Computed values

crystal & space group & case & method & magnetization M [Bohr magnetons per atom] \\
\hline
Co₂Cu₆Ni₃Pt₅ & P1 & P1 order with 41% unlike pairs & PBEsol & 0.34 \\
Al₂EuPt & R3̄m & - & PBEsol & 1.82 \\